First-principles data

According to DFT-r2SCAN, NbIr7 (space group Fm-3m) has a real part of the dielectric constant at a wavelength of 633 nm of -9.0 and an imaginary dielectric function ε_2(633 nm) of 42. At the DFT-r2SCAN level, La2Pt4InSn (space group P-3m1) shows a real part of the dielectric constant at a wavelength of 633 nm of -3.9 and an imaginary dielectric function ε_2(633 nm) of 9.4. According to r²SCAN+rVV10, InSnSb (space group Cm) has a real part of the dielectric constant at a wavelength of 633 nm of -25 and an imaginary dielectric function ε_2(633 nm) of 33. According to DFT-r2SCAN, Ni2RuPtAl4 (space group R-3m) has a real part of the dielectric constant at a wavelength of 633 nm of -6.2 and an imaginary dielectric function ε_2(633 nm) of 11.